First-principles data

DFT-r2SCAN predicts that Cs2InPu3O12 [R-3m] has a volume of 18.2 Å³/atom.